francium palladium bromide (Fr2PdBr6) (#225)
functional: PET-MAD-S 1.6+D3(BJ) (machine-learned potential)
remark: without LO-TO splitting
highest zone-center phonon: 246 cm-1